First-principles data

| Formula | Space group | Case | Theory | Remark | Result |
|---|---|---|---|---|---|
| (NH4)2NaInF6 | Fm-3m | (110) surface, ending in 2 F over 2 H, from the bulk band edges | HSE06 | - | ionisation energy 9.96 eV |
| monoclinic hafnium dioxide | #14 | In on the Hf site paired with Lu on the Hf site | HSE06 | the host may rearrange around In_Hf–Lu_Hf(0) | transition level (0/2-) above Ev 1.26 eV; transition level (0/2-) below Ec 4.42 eV |
| ZnTe | F-43m | Au migration by the interstitial mechanism, zinc-blende, charge -1 | HSE06 | - | ΔEm for 3D migration 0.49 eV |
| tetragonal BaHo₂PdO₅ (101) surface | #127 | top layer Ho, then O, from the bulk band edges | r²SCAN | 4f levels left out | ionisation energy 4.23 eV |